## CdZn2Te3 in Cc, +0.75% biaxial strain in the (001) plane
DFT (LDA) results
energy relative to the unstrained cell: 0.964 meV/atom
mean in-plane stress, positive in tension: 0.696 GPa

## TaMo2 in No. 129
hybrid DFT (HSE06) results
computed band gap: 0.0 eV

## ordered Sc0.2Al0.4Ga0.4N in No. 160
DD-r²SCANH results
computed band gap: 4.2 eV

## ordered Mg0.2Hg0.4Zn0.4Se in No. 44
PET-OMAD-S (machine-learned potential) results
remark: without LO-TO splitting
top optical phonon: 310 cm⁻¹

## TaAlCu4 in No. 216
DFT (r2SCAN) results
energy of formation: 0.0 eV per atom

## TaNb5S6 in No. 162, biaxially strained by +3% in the (0001) plane
r²SCAN+SOC results
density of states within about 0.4 eV of the Fermi level: 0.618 states/eV per atom
mean in-plane stress, positive in tension: 8.105 GPa

## LaBiIn2O6 in No. 44
SevenNet-0+D3(BJ) (machine-learned potential) results
remark: without LO-TO splitting
top optical phonon: 597 cm⁻¹

## AgAl7 in No. 10
EAM (force field) results
lowest optical phonon at the zone centre (negative if imaginary): 68.56 cm⁻¹

## Ru3Al in No. 225
hybrid DFT (HSE06) results
net moment: 0.7 μB per atom

## In2S2Se in No. 44
DFT (LDA) results
energy of formation: -0.6 eV per atom

## NaLi3B2F10 in C2/m
DFT (r2SCAN) results
volume: 11 Å³ per atom

## ordered In0.2Sc0.2Al0.6N in No. 160, +1.2% uniaxial deformation along [0001]
DFT (r2SCAN) results
remark: without LO-TO splitting
top optical phonon: 817 cm⁻¹

## Nb2PtS4Se2 in P3m1
r²SCAN+D3(BJ) results
energy of formation: -0.9 eV per atom

## Mo3RhAl4 in No. 65
hybrid DFT (HSE06) results
remark: doubtful: it includes the strain energy of another functional's geometry
energy of formation: -0.4 eV per atom

## ordered Cd0.6Hg0.4Se in No. 160
HSE12 results
computed band gap: 1.0 eV

## TaNbSi2P2 in P4mm
LDA (VWN) results
density of states within about 0.2 eV of the Fermi level: 0.244 states/eV per atom

## MnCo2Ge in No. 225, +1.6% uniaxial deformation along [111]
DFT (r2SCAN) results
volume: 12 Å³ per atom

## gamma′-Pt3Al
WC results
density of states within about 0.2 eV of the Fermi level: 0.669 states/eV per atom
mean Fermi velocity: 3.835 10⁵ m/s

## CaO2 in No. 71, biaxially strained by -1.5% in the (100) plane
DFT (r2SCAN) results
lattice constant a: 4.063 Å
lattice constant b: 4.123 Å
lattice constant c: 4.512 Å
density: 3.167 g/cm³
mean distance to the nearest neighbour: 1.795 Å
shortest distance from O to its first shell of neighbours: 1.503 Å
measured: unstrained CaO2 (I4/mmm): density 3.23 g/cm³

## ZrInAl2 in No. 119
DFT-PBEsol results
lowest optical phonon at the zone centre (negative if imaginary): 131.8 cm⁻¹
resistivity from phonons at 300 K (in the basal plane): 10.99 μΩ cm
resistivity from phonons at 300 K (along c): 11.78 μΩ cm
electron-phonon coupling constant λ: 0.196
electrons' mean free path at 300 K: 15.77 nm

## CdP2 in No. 98
vdW-DF-cx results
remark: doubtful: it includes the strain energy of another functional's geometry
energy of formation: -0.1 eV per atom

## AgCuAl2 in No. 119
DFT (LDA) results
volume: 14 Å³ per atom

## InAl2As3 in Imm2, -1.2% biaxial strain in the (001) plane
hybrid DFT (HSE06) results
computed band gap: 2.0 eV

## ordered In0.25Ga0.5Al0.25Sb in No. 111, biaxially strained by +2% in the (001) plane
r²SCAN+rVV10 results
energy relative to the unstrained cell: 5.645 meV/atom
mean in-plane stress, positive in tension: 1.472 GPa

## wolframite-type NiWO4
hybrid DFT (HSE06) results
remark: not the ground state
computed band gap: 3.6 eV
measured: band gap 2.97 eV (wolframite)

## In2GaAsSb2 in No. 156
DFT-PBEsol results
shear modulus (Hill average): 24.12 GPa
Young's modulus (Hill average): 62.15 GPa
elastic constant C11: 84.23 GPa
elastic constant C12: 32.99 GPa
elastic constant C13: 28.23 GPa
elastic constant C33: 93.08 GPa

## BiTaO4 in C2
DD-r²SCANH results
remark: doubtful
computed band gap: 3.9 eV
measured: BiTaO4 (phase not stated): band gap 2.7 eV

## ordered Hf0.75Zr0.25O2 in No. 10
DFT-PBEsol results
hole mass (harmonic mean over directions): 1.943 m_e
shear modulus (Hill average): 103.2 GPa
Young's modulus (Hill average): 268.3 GPa
Poisson's ratio (Hill average): 0.300
longitudinal speed of sound in a polycrystal: 6.562 km/s

## KSrBi in No. 216
DFT (r2SCAN) results
mean electron mass: 0.17 electron masses

## ordered Sr0.5Ca0.5N6 in No. 22
rev-vdW-DF2 results
mean electron mass: 0.82 electron masses

## LiAlS2 in No. 164
LDA (VWN) results
hole mass (harmonic mean over directions): 0.645 m_e

## WMoSiGe3 in Cm, -0.5% uniaxial strain along [100]
HSEsol results
computed band gap: 0.0 eV